Calculations on cadmium(II) telluride (space group Pmmn) with r2SCAN yield a density of 5.216 g/cm³, a mean distance to the nearest neighbour of 2.821 Å, a lattice constant a of 4.627 Å, a lattice constant b of 14.34 Å, a lattice constant c of 6.911 Å and a mean distance from the Cd site to its 4 nearest neighbours of 2.852 Å. Experimentally, CdTe (cubic, F-43m) has a density of 5.86 g/cm³.